Formula, Space group, Case, Theory, Remark, Result
(100) HfF4, -, "reaction Hf* + 4 F* → Hf vacancy + HfF4(g) at a top Hf atom (originally bonded to 6 F), surface area of 1.52 nm² per cell", HSE06-D3(BJ)//r2SCAN+rVV10, not checked against measurements, energy to desorb the etch product 3.23 eV
thermal ALD cycle RuCl4 / purge / NH3 / purge for Ru on Ru(0001), -, "doses: 10 Pa for 2 s then 100 Pa for 10 s, with 5 s purges", a mean-field microkinetic model on rev-vdW-DF2 (worse than guessing on published processes), "this model missed its lab check; by-products leave only because the model's crowding weakens their binding; unlimited, CVD-like growth from an endless supply of gas", net areal density of Ru atoms added per cycle at 300 °C 2.1 atoms/nm²
"beta-Si3N4 (0001) surface, 6.0 NH2/nm² + 6.0 NH/nm²", -, "reaction N-H* + SiH3(NSi2H6) → N-SiH2(NSi2H6)* + H2 (first ligand exchange), A = 1.50 nm² per surface cell", transition-state theory on HSE06-D3(BJ)//r2SCAN+rVV10, r2SCAN+rVV10 missed its lab check on barriers, "log10 of the number of barrier crossings per second per free site from the gas at 1 Torr, 100 °C -7.2; log10 of the number of barrier crossings per second per free site from the gas at 1 Torr, 200 °C -5.9; log10 of the number of barrier crossings per second per free site from the gas at 1 Torr, 300 °C -5.1; log10 of the number of barrier crossings per second per free site from the gas at 1 Torr, 400 °C -4.5; log10(k/s⁻¹) from the adsorbed state at 100 °C -2.4; log10(k/s⁻¹) from the adsorbed state at 200 °C 0.4"
"hcp-Re symmetric tilt GB, GB plane (22-41), tilt axis [1-100]", -, -, PBEsol, the same calculation in r2SCAN missed its lab check; a lower structure may exist, "grain-boundary energy, γGB 1.773 J m⁻²"
gas-phase dissociation GeCl3(dmp)⁺ → GeCl2(dmp)⁺ + Cl, -, dmp: 3-dimethylaminopropyl, ωB97M-V//ωB97X-D3(BJ), not checked against measurements, D(0 K) 1.26 eV
reaction MoCp(CO)2* → Mo(CO)2* + (Cp)* on Mo(321), -, -, r2SCAN+rVV10//rev-vdW-DF2, this method puts whole depositions too far uphill, "energy change of the surface reaction, each species adsorbed on its own -0.61 eV"
V_O defect in the vicinity of the interface between a-Al2O3 and the (11-20) surface of ZnO, -, "2.3 Å into the ZnO from interface 1, total charge +1, reaction: H in the O vacancy → the vacancy + H on a nearby anion", HSE06, one path at one site in one model; the products have a lower arrangement; not checked against measurements, reverse reaction barrier 0.50 eV; energy of the final state relative to the initial state 1.10 eV
polar orthorhombic (Pca21) ZrO2 with Ti on 25% of the cation sites, -, "stress-free, one quasi-random Zr24Ti8O64 cell", PBEsol, not checked against measurements, cell length a 5.220 Å; unit-cell parameter b 4.964 Å; c 5.007 Å
"(OH + H)/GaN(10-10) (one Ga-OH bond per top Ga, one N-H bond per top N)", -, surface Ga atom (bonded to O and 3 N; 1.7 Å below the surface's top heavy atom; one of 6 alike), HSE06 ΔSCF on r2SCAN+rVV10 geometries, "its lab check passed, but had no case like this", Ga 2p3/2 relative binding energy (substrate line set to zero) 0.13 eV
clean platinum (111) surface, -, "reaction Mo(PhEt)2 → C16H19Mo* + H* (by C-H scission; Mo(PhEt)2 = bis(ethylbenzene)molybdenum), in-plane cell area 1.07 nm², pressure of the gas 10 Pa", transition-state theory on r2SCAN+rVV10, this method missed its lab check on sticking probabilities; a structure isn't fully relaxed; assumes that the H is carried off; crowded by its periodic images; its electronic state is in doubt; the adsorbed molecule has a nearly broken bond; with estimated vibrations, "log10 of the site-normalised net rate (s⁻¹) at 150 °C, parallel reactions not considered 0.6; log10 of the site-normalised net rate (s⁻¹) at 250 °C, parallel reactions not considered 3.3; log10 of the site-normalised net rate (s⁻¹) at 350 °C, parallel reactions not considered 4.1; log10 of the site-normalised net rate (s⁻¹) at 450 °C, parallel reactions not considered 4.0"
TiN, "Fm-3m, #225", "suspended (100)-oriented film, 2.33 nm in thickness,, 11 ML thick", r²SCAN, -, "optimized spacing between layers 1 and 2, counted from the top surface 2.091 Å; optimized spacing between layers 2 and 3, counted from the top surface 2.116 Å; optimized spacing between layers 3 and 4, counted from the top surface 2.124 Å"
gaseous ZrCl2(OH)2, -, name: dichlorodihydroxozirconium, ωB97M-V//ωB97X-D3(BJ), -, Cl 3p character of the orbital vacated on vertical ionization 94 %; O 2p character of the orbital vacated on vertical ionization 5 %; rms radius of the hole orbital for vertical ionization 2.2 Å
Si2N2O, "Cmc21, #36", "antisite O on the N sublattice adjacent to a vacant Si site, charge -1, atom: Si with 2 O at 1.62 Å and 2 N at 1.71 to 1.73 Å, 1.6 Å from the defect", HSE06 ΔSCF on r2SCAN geometries, such values missed their lab check; the frozen core may make Si's shifts 10 to 20% too large, "EB(Si 2p) − EB(Si 2p, perfect crystal) -0.21 eV"
a-In2O3, -, "O atom (neighbours In at 2.13 Å (which has 5 O), In at 2.24 Å (5 O), In at 2.29 Å (5 O), In at 2.52 Å (6 O); 2.71 Å from the defect) at an O vacancy (charge +2; the missing O was bonded to 3 In; nearest metals In at 2.2 Å, In at 2.4 Å, In at 2.6 Å, In at 3.2 Å and In at 3.6 Å)", r2SCAN with half a core hole, such values missed their lab check; a learned potential made the glass, O K-edge onset energy relative to that of the same atom in the defect-free cell 0.06 eV; O K-edge XAS spectral centroid relative to that of the same atom in the absence of the defect 0.10 eV
the gas-phase protolysis MoO2Cl2 + CH3CH(CH3)OH → MoO2(CH3CH(CH3)O)Cl + HCl, -, -, transition-state theory with Eckart tunneling on PW6B95-D3(BJ)//ωB97X-D3(BJ), the same calculation in ωB97M-V missed its lab check on rates, base-10 logarithm of the limiting high-pressure rate constant k∞ in cm³ molecule⁻¹ s⁻¹ at 100 °C -18.8; base-10 logarithm of the limiting high-pressure rate constant k∞ in cm³ molecule⁻¹ s⁻¹ at 200 °C -18.1; base-10 logarithm of the limiting high-pressure rate constant k∞ in cm³ molecule⁻¹ s⁻¹ at 300 °C -17.6; base-10 logarithm of the limiting high-pressure rate constant k∞ in cm³ molecule⁻¹ s⁻¹ at 400 °C -17.3
Ga-Zn-O in the amorphous phase (Ga:Zn at. ratio 1:2), -, "Zn atom (bonded to 4 O; 3.58 Å from the defect) at interstitial H (charge -1; as H on metal; nearest metals Zn at 1.6 Å, Zn at 1.6 Å, Zn at 2.6 Å, Zn at 2.8 Å and Zn at 3.5 Å)", LAK on r2SCAN geometries, such values missed their lab check; a learned potential made the glass; usually not the lowest form at this charge; includes a lasting rearrangement of the glass, ⁶⁷Zn quadrupolar coupling constant C_Q -22.5 MHz